First-principles data

Formula; Space group; System; Functional; Remark; Result
unsupported 5-cation-layer (111) slab cleaved from ferroelectric o-ZrO2 (Pca21); -; c is the polar axis, 3 O exchanged for 2 N, 1× per 46 Å² on each surface; PBEsol on r2SCAN+rVV10 geometries; "not checked against measurements; it may have no barrier to the lower form; only metastable"; vacuum level at the polarization's positive face minus that at its negative face 0.16 eV
zinc-blende GeSi; -; Zn at the Ge position (Zn_Ge), modeled as ordered, charge state q = -2; DFT-r2SCAN; -; "distance from Zn to Si (the 4 nearest Si) 2.33 Å; stretching force constant between Zn and Si (the 4 nearest Si) 6.4 eV/Å²"
a-InGaZnO4 at a low density of 4.75 g/cm³; -; "O atom (neighbours Ga at 1.79 Å (which has 4 O), Ga at 1.80 Å (3 O); 2.81 Å from the defect) at an O vacancy holding one H (charge -1; as H on metal; the missing O was bonded to 2 In, 1 Ga and 1 Zn; nearest metals Ga at 1.7 Å, Zn at 2.6 Å, In at 2.6 Å, In at 3.0 Å and Zn at 3.4 Å)"; DFT-r2SCAN; "not checked against measurements; a learned potential made the glass; it may ionize in a larger cell; metals trap two of the electrons, and in HSE06 such forms are almost never as stable as charge +1; includes a lasting rearrangement of the glass; without the cell's charged background, about 0.2 eV higher per unit of positive charge; with the core hole its sign may differ"; "initial-state O 1s binding-energy shift (relative to its element's mean in the defect-free film) -0.85 eV; initial-state O 1s binding-energy shift (relative to the same atom without the defect) -0.97 eV"
reaction MoBr* + H* → Mo* + HBr* on Mo/N-terminated β-Mo2N(001); -; -; rev-vdW-DF2; "this method missed its lab check; the program warned about an electronic state; probably too high; no saddle, and the path may rise further"; energy of the proposed path's top above the separately adsorbed reactants 2.60 eV
Si-I; -; substitutional In atom (In_Si), charge 0, spin 1/2, about Cs symmetry, nucleus: In with 4 Si at 2.52 to 2.60 Å, part of the defect, 2.6 Å from the atom with the most spin; PBEsol on HSE06 geometries; the cell is far too small for this state; net spin on the atom (in its Voronoi cell) 0.044 electrons
pristine NiAl(110); -; "surface Ni atom (bonded to H, 6 Al and 3 Ni, and to As of the adsorbate; level with the adsorbate-free surface's top heavy atom; one of 2 alike) beside reacted AsH3 (split into AsH (on Al and Ni) and 2 × H (on Ni)), at a coverage of 1.08/nm²"; r2SCAN on r2SCAN+rVV10 geometries; other products may be lower; "Bader charge of Ni (ground state) -1.13 e; Bader charge of Ni (with the core hole, counting its charge) -0.49 e"
AlH(iPr-amd) adsorbed on Co(0001); -; iPr-amd: N,N'-diisopropylacetamidinate; rev-vdW-DF2; "this method missed its lab check; some starts fell apart, so it may be short-lived"; formation energy (against Al(s), CH4(g), NH3(g) and H2(g)) 4.70 eV
otherwise H-covered Ge(001)-2×1; -; reaction Br* + H* → HBr(g) (recombinative desorption) at the two atoms of one dimer (Ge-Br and Ge-H), 2.56 nm² cell; RPBE//r2SCAN+rVV10; "r2SCAN+rVV10 missed its lab check on barriers; the saddle may be that of another motion"; "activation barrier 1.59 eV; reverse barrier (from the adsorbed products) -0.01 eV; overall barrier (largest rise from any state to a later one, desorption included) 1.61 eV"
initially bare bixbyite In2O3(111), after adsorbing 0.6 HBr per nm²; -; 1.78 nm² cell; r2SCAN+rVV10; -; "highest occupied level of the slab's upper half (relative to vacuum) -6.63 eV; lowest unoccupied level of the slab's upper half (relative to vacuum) -5.04 eV"
m-HfO2; -; Co interstitial (Co_i), charge 0, spin 1/2, about C1 symmetry, nucleus: Hf with 7 O at 2.06 to 2.28 Å and 1 Co at 2.71 Å, 2.71 Å from the atom with the most spin; r2SCAN on HSE06 geometries; "hardly checked against measurements for such a metal; the orbital term is left out, and may be large; the isotropic part lacks core polarization"; "isotropic ¹⁷⁷Hf hyperfine coupling a -2.96 MHz; axial ¹⁷⁷Hf hyperfine coupling b (A∥ = a + 2b) -2.96 MHz"
Nb; Im-3m; free-standing 0.67 nm thick (111) film, 7 atomic layers; DFT-r2SCAN; "this method missed its lab check on elements' work functions; magnetic here, unlike the bulk, perhaps spuriously"; work function 3.62 eV
a-InGaZnO (In:Ga:Zn = 3:2:1); -; "O atom (neighbours In at 2.07 Å (which has 4 O), In at 2.11 Å (5 O), In at 2.26 Å (6 O); 2.43 Å from the defect) at interstitial H (charge 0; as H on metal; nearest metals Ga at 1.9 Å, In at 2.4 Å, In at 2.5 Å, In at 2.6 Å and Ga at 2.9 Å)"; DFT-r2SCAN; "a learned potential made the glass; this form is never the stable one in HSE06"; "net s spin on the atom (in its PAW sphere) 0.002 electrons; net p spin on the atom (in its PAW sphere) 0.059 electrons"
inward diffusion of H at the Pt(111) surface; -; the most weakly bound atom of an adsorbed layer of 14.8 H atoms/nm² (7 per cell), with the others left on the surface, from its most stable site on the surface to that up to 2.15 Å deep; RPBE on rescaled rev-vdW-DF2 geometries; not checked against measurements; overall barrier (without zero-point energy) 0.84 eV
the reaction IrH(PF3)* → IrH* + PF3* on Al/Ir-terminated IrAl(110); -; -; optB88-vdW//rev-vdW-DF2; "the same calculation in rev-vdW-DF2 missed its lab check; only an estimate, as no saddle converged"; activation barrier from the adsorbed reactant 1.13 eV
C; Fd-3m; Mg on C's site, charge +1, 3 unpaired electrons, no free-carrier scattering, 1e20 defects/cm³; PBEsol (partly with r2SCAN force constants) + T-matrix and Boltzmann transport; "the same calculation in r2SCAN missed its lab check on dopants that give free carriers; leaves out scattering by the defect's spin or reorientation; from a small supercell, whose images affect the defect strongly"; "reduction of the lattice thermal conductivity at 300 K 73 %; added thermal resistivity at 300 K 1.2 m K/kW"
N(CH3)2 adsorbed on Co/Si-terminated CoSi(100); -; -; rev-vdW-DF2; -; "shortest bond from adsorbate N to surface Si 1.85 Å; shortest bond from adsorbate N to surface Co 2.08 Å; C-H bond length within the adsorbate 1.10 Å; longest C-N bond length within the adsorbate 1.48 Å"
interstitial O near the interface of amorphous SiO2 on amorphous InGaZnO4; -; 3.0 Å into the amorphous InGaZnO4 from interface 2, bonded to 1 In + 1 O at charge +1, bonded to 3 In at charge -2; DFT-HSE06; "one site in one model; this method missed its lab check"; isotropic O-17 hyperfine coupling of the atom with the most spin (charge state +1) -54.1 MHz
α-Al2O3; R-3c; C on Al's site next to interstitial H, charge +1, spin 1/2, about C1 symmetry, nucleus: O with 1 C at 1.38 Å and 3 Al at 1.97 to 2.17 Å, 1.38 Å from the atom with the most spin; DFT-HSE06; this charge is never the stable one; net p spin on the atom (in its PAW sphere) 0.045 electrons
atomic O adsorbed on θ-TaN(0001), with a full layer of NH in the places of the next N; -; coverage 1.12 per nm²; r2SCAN+rVV10; "the program warned about an electronic state; an idealized termination; a bond of the surface opens"; "deformation energy of the surface 3.24 eV; interaction energy of the deformed adsorbate and surface -8.65 eV; nonlocal dispersion term of the adsorption energy 0.14 eV; zero-point energy change on adsorption 0.08 eV; highest harmonic wavenumber of the adsorbate 918 cm-1"
isolated neutral Ti–Kr diatomic system; -; head-on approach along the lowest potential curve found, at the stated c.m. energy; scalar-relativistic r2SCAN; "not checked against measurements; r2SCAN's free Ti atom has a configuration that isn't the lowest in CCSD(T)"; "distance of closest approach (at 1 eV) 2.265 Å; distance of closest approach (at 3 eV) 1.998 Å; distance of closest approach (at 10 eV) 1.681 Å; distance of closest approach (at 30 eV) 1.384 Å; distance of closest approach (at 100 eV) 1.065 Å; distance of closest approach (at 300 eV) 0.807 Å"
reaction TiCpCl3* → TiCl3* + (Cp)* on Si-terminated C54-TiSi2(111); -; -; harmonic transition-state theory on optB88-vdW//rev-vdW-DF2; "the same calculation in rev-vdW-DF2 missed its lab check on barriers; the surface itself rearranges; DFT didn't follow the whole path"; log10 of the backward rate constant in s⁻¹ (300 °C, per site at unit coverages) 3.5
ion-pair production in the gas phase (e + CrOBr2 → CrBr2⁺ + O⁻ + e); -; -; r2SCAN-D4//ωB97X-D3(BJ); not checked against measurements; thermochemical threshold energy at 0 K 12.73 eV
amorphous Si-O-C network in which 9% of the atoms are C and none are H (model stoichiometry Si42C10O64); -; one HF molecule, at the transition state in the bottleneck of one simulation cell, within a ring of 9 Si and 9 O, centered 2.42 Å from the nearest atom of the unperturbed glass, shortest contact H···O 1.57 Å; r2SCAN+rVV10; "the glass is a bond-switching model; for the intact gas, which may also react with the glass"; "Bader charge of the molecule -0.04 e; bond length in the molecule 0.950 Å; largest displacement of an atom of the glass 0.15 Å; strain energy of the glass 0.11 eV"
pristine MgO(100); -; "surface Mg atom (bonded to 5 O, and to N of the adsorbate; 0.1 Å above the adsorbate-free surface's top heavy atom) beside intact adsorbed HNMe2, at a coverage of 0.71/nm²"; HSE06 ΔSCF on r2SCAN+rVV10 geometries; -; core-level Mg 2p3/2 binding-energy shift (relative to the substrate's own line) 0.42 eV